[PBEsol] Ir1 Pd1 Rh1 [P-3m1, No. 164]: near-Fermi-level density of states (DOS, window half-width ≈ 0.2 eV) = 1.273 states/eV per atom, G_Hill = 134.9 GPa, E_Hill = 349.6 GPa, elastic tensor component C11 = 524.1 GPa, elastic tensor component C12 = 197.5 GPa, elastic tensor component C13 = 158.5 GPa
[PBEsol+DMFT] Co4 Ge1 Mn2 Si1 [P4/mmm, No. 123]: maximum long-time d-shell magnetic moment in the paramagnetic phase = 3.367 Bohr magnetons, maximum short-time (τ = 0) d-shell moment = 3.551 Bohr magnetons
[r2SCAN+SOC] Ga1 Pd3 Sn2 Sr3 [Amm2, No. 38] (remark: doubtful: it includes the strain energy of another functional's geometry): enthalpy of mixing ΔH_mix from the P-62m end members SrPdGa and SrPdSn = 3.384 meV atom⁻¹
[r2SCAN] La1 Pt2 Sc1 Zn1 [I-4m2, No. 119], (100)-oriented surface, 4.1 Å slab: near-Fermi-level density of states (DOS, window half-width ≈ 0.2 eV) = 0.768 states/eV per atom
[HSE06] Ca5 In1 [P4/mmm, No. 123], neutral indium interstitial (In_i), periodic cell with 24 atoms: near-Fermi-level density of states (DOS, window half-width ≈ 0.4 eV) = 0.707 states/eV per atom
[HSE06] scheelite-type calcium molybdenum oxide [I41/a, No. 88], tellurium on the calcium site (Te_Ca), 1 in every 8 substituted (remark: doubtful): ΔE_sub = 9.02 eV
[HSE06] Hf2 Mg2 Ti1 [I4/mmm, No. 139], neutral interstitial hydrogen (H_i), periodic cell with 25 atoms: near-Fermi-level density of states (DOS, window half-width ≈ 0.4 eV) = 0.495 states/eV per atom
[PBEsol] Ge2C [I-4m2], (100) surface, 3.5 Å film: electron work function = 4.25 eV
[MS1] Pt2SSeTe2 [P-3m1], Br substituting for S, 1 in 6: near-Fermi-level density of states (DOS, window half-width ≈ 0.4 eV) = 0.404 states/eV per atom
[r2SCAN] dilanthanum triselenide (La2Se3) [R-3c, No. 167], (0001)-oriented surface, 9.8 Å slab: CBM depth below vacuum = 4.38 eV
[HSE06] C1 Cr2 La1 Si2 [P4/mmm, No. 123]: near-Fermi-level density of states (DOS, window half-width ≈ 0.4 eV) = 0.352 states/eV per atom
[r2SCAN] Sc1 W1 [P4/nmm, No. 129], (001)-oriented surface, 7.5 Å slab: electron work function = 2.95 eV